Task: estimate the G0W0 with the Bethe-Salpeter equation (from r2SCAN) result for ScAsO3 (space group R3m).
Answer: lowest direct exciton energy (G0W0+BSE) 5.97 eV and calculated excitonic binding energy entering the optical bandgap 0.76 eV

Q: What does r²SCAN give for orthorhombic Ga8Rh3Y3 (space group Immm, orthorhombic)?
A: The magnetic moment is 0.00 μ_B/atom.

Task: estimate the HSE result for Gd2S3-type yttria.
Answer: calculated min. direct gap 4.27 eV and calculated band gap in the presence of spin-orbit coupling 4.26 eV
In the lab, Y2O3 (Ia-3) shows a band gap of 5.6 eV (approximate). In the lab, Y2O3 (cubic, Ia-3) shows a band gap of 5.6 eV.

Task: estimate the r²SCAN result for interstitial He in Zr4InN2 (space group Cmcm).
Answer: binding energy (BE) of one additional He atom -2.87 eV, lattice volume expansion due to a single helium interstitial 6.2 Å^3 and change in total magnetic moment of the cell on adding one He atom 0.00 μB

Task: estimate the the study of adsorption in HSE06 (starting from r2SCAN's structures) result for cubic Pd3Ba4 (100) (space group I-43d, cubic).
Answer: HSE06 ΔE_ads(H) -0.609 eV, ΔE_ads(CO) at the HSE06 level -0.97 eV and HSE06 adsorption energy of H relative to that of CO 0.36 eV

Task: estimate the r²SCAN result for tetragonal ordered Hf0.5Zr0.5O2 (space group P-4m2, tetragonal).
Answer: V/N 11.2 Å^3/atom

Task: estimate the r²SCAN result for orthorhombic GaBi3O6 (space group Cmc2_1, orthorhombic).
Answer: calculated density 8.56 g/cm3, energy relative to competing phases 58 meV/atom and crystal binding energy relative to isolated atoms 4.11 eV atom⁻¹

Task: estimate the r2SCAN+rVV10 result for orthorhombic Zr3Sb (space group Cmcm, orthorhombic).
Answer: V/N 22.7 Å^3/atom

Q: What does G0W0 with the Bethe-Salpeter equation (from r2SCAN) give for cristobalite-type phosphorus oxynitride (space group I2_12_12_1, orthorhombic)?
A: The lowest direct exciton energy (G0W0+BSE) is 7.50 eV and the calculated excitonic binding energy entering the optical bandgap is 1.09 eV.

Q: What does DD-r2SCANH with spin-orbit coupling give for monoclinic Pb2TeO5 (space group C2/c, monoclinic)?
A: The bandgap difference (lowest direct − fundamental, DD-r2SCANH) is 0.27 eV.

Q: What does a learned potential, harmonic, on a structure that the potential relaxed and DFT didn't give for triclinic SnGa8Zn12Cd3Ag8S32 (space group P1, triclinic)?
A: The lowest Γ-point optical phonon frequency from a machine-learned potential (negative if imaginary) is 25 1/cm, the MLIP highest zone-center phonon frequency without the non-analytical correction is 398 1/cm, the lowest cell-doubling zone-boundary phonon frequency (MLIP, imaginary modes shown as negative) is 17 1/cm, the wavenumber of the largest imaginary mode from a machine-learned force field (written as negative, 0 if absent) is 0 1/cm, the highest phonon frequency from a machine-learned interatomic potential is 402 1/cm and the first moment of the normalised phonon DOS from a machine-learned potential is 203 1/cm.

Q: What does r²SCAN give for cubic MnCu3Te4 (space group P-43m, cubic) (remark: the magnetic order is undecided)?
A: The magnetic moment is 0.35 μ_B/atom.

Task: estimate the GGA-PBEsol result for CaHfSb2 (space group R-3m).
Answer: elastic shear modulus 33 GPa and modulus of elasticity 83 GPa

Task: estimate the r²SCAN result for rhombohedral BiMg2N (space group R-3m, rhombohedral).
Answer: ΔEf -0.62 eV atom⁻¹

Task: estimate the GGA-PBEsol result for hexagonal Bi3CuLa5 (space group P6_3/mcm, hexagonal).
Answer: ΔEf -0.78 eV atom⁻¹

Task: estimate the r2SCAN+rVV10 result for half-Heusler NiMgSb (space group F-43m, cubic).
Answer: calculated density 6.26 g/cm3, crystal binding energy relative to isolated atoms 3.61 eV atom⁻¹ and D(EF) 0.469 per eV per atom

Q: What does r2SCAN+rVV10, against HSE06's band edges give for As on S's site in Cd5Se4S (space group P3m1)?
A: The EA − EV is 0.58 eV, the energy separation between the deepest defect level and the nearest band edge is 0.58 eV, the photon energy ħω_max at the maximum of the defect emission band is 0.62 eV and the defect capture barrier Eb (classical) is 0.26 eV.

Task: estimate the r²SCAN result for orthorhombic ZnNi3La3 (space group Cmcm, orthorhombic).
Answer: calculated density 7.43 g/cm3, energy relative to competing phases 0 meV/atom, crystal binding energy relative to isolated atoms 4.19 eV atom⁻¹ and D(EF) 0.74 per eV per atom

Q: What does r²SCAN give for orthorhombic ScBiS3 (001) (space group Pnma, orthorhombic)?
A: The adsorption energy of the undissociated H2 molecule with the r²SCAN meta-GGA is -0.06 eV.

Task: estimate the r²SCAN result for monoclinic Ni19Y3B10 (001) (space group C2/m, monoclinic) (spin polarisation off).
Answer: surface energy per unit area 2.35 J/m2

Q: What does r2SCAN+rVV10 give for BiAl(BO3)2 (space group C2)?
A: The V/N is 12.2 Å^3/atom.

Task: estimate the HSE result for orthorhombic InAsSe (space group Pnma, orthorhombic).
Answer: calculated band gap 1.34 eV

Task: estimate the r²SCAN result for orthorhombic GaTiSi (space group Cmcm, orthorhombic).
Answer: calculated band gap 0.00 eV

Task: estimate the HSE result for BaCu3S3 (space group Pm-3n).
Answer: calculated band gap 0.00 eV